{"formula": "K2TcO4", "sg": "C2/m", "xc": "r2SCAN", "conduction-band effective mass [m_e]": 27.00}